Simulation summary

r²SCAN run on Ga₂Rh₂Sr [No. 70] finished: density = 7.06 g/cm³, energy above competing phases = -54 meV/atom, cohesive energy = 4.43 eV/atom, states at Fermi level = 0.02 per eV per atom